Simulation summary

| Compound | Symmetry | System | Theory | Remark | Result |
|---|---|---|---|---|---|
| Al$_2$O$_5$Ti$_3$ | P$\bar{1}$ | - | r²SCAN+U | - | largest site-resolved magnetic moment 0.95 Bohr magnetons; saturation magnetization 0.00 T; magnitude of the spin polarisation of the Fermi-level density of states 0.00 % |
| ordered Hg$_{0.25}$Cd$_{0.75}$Te | P$\bar{4}$3m | - | r²SCAN+rVV10 | - | volume 35 Å³ per atom |
| barium zirconium selenide | Pnma | - | an optimally tuned hybrid (PBE-based) | - | tuned short-range Hartree–Fock exchange fraction 33.4 %; position variance ⟨r²⟩ − ⟨r⟩² of the tuning Wannier function 2.95 Å² |
| Al$_6$La$_6$O$_{35}$Re$_2$Sr$_9$Tc$_2$ | C2/m | - | HSE06 | - | calculated min. direct gap 2.39 eV |
| AsCuF$_7$Sr | Pc | - | r²SCAN | - | largest site-resolved magnetic moment 0.73 Bohr magnetons; saturation magnetization 0.00 T; lowest energy among non-FM spin configurations, referenced to FM -12 meV per magnetic atom |
| Na$_2$S$_4$W(110) surface | Fd$\bar{3}$m | - | r²SCAN | - | surface energy σ 0.3 J/m2 |
| GeN$_3$PSr | Cmc2$_1$ | - | r²SCAN | - | formation energy -0.8 eV per atom |
| BiMoS$_3$ | Pma2 | - | r²SCAN+rVV10 | - | net magnetization 0.0 μB per atom |
| As$_2$BaO$_5$Zn | P$\bar{1}$ | - | r²SCAN | - | D$_{calc}$ 4.78 g/cm3; cohesive energy 4.47 eV per atom |
| GeMnN$_5$Si$_2$ | P2$_1$/m | - | r²SCAN | - | largest site-resolved magnetic moment 3.18 Bohr magnetons; saturation magnetization 0.00 T; lowest energy among non-FM spin configurations, referenced to FM -101 meV per magnetic atom |
| Sb5B24O2N22Br6F | P1 | - | HSE06 | - | calculated min. direct gap 1.19 eV |
| CaMgMo2N4 | P63/mmc | - | HSE06 | - | calculated E$_g$ 0.8 eV |
| Co$_4$In$_2$Pd$_2$Sc$_3$Sn | Immm | double counting: fixed, bands: r2scan, kelvin: 600 | r²SCAN+DMFT at 600 K with a fixed double counting | - | relative DMFT spectral weight of the magnetic ions at the poorer gap edge (taken as 0 for no gap or a gap set by a wide band) 0.00 % |
| AlSi2C2N | P63mc | (20-21) surface | r²SCAN | may be polar | surface energy σ 2.9 J/m2 |
| AlFe$_6$Si(112) surface | P4/mmm | - | r²SCAN | - | surface energy σ 2.2 J/m2 |
| Cd5InSb2As3 | Cc | (11-1) surface | r²SCAN+rVV10 | - | surface energy σ 0.6 J/m2 |